First-principles data

Calculations on Ba₂Pt₄ZnGa₃ [P-4m2] with DFT-r2SCAN yield an E_f of -0.84 eV per atom.
With r2SCAN+rVV10, we obtain for CaSnS₂F [P4/nmm] an E_f of -2.00 eV per atom.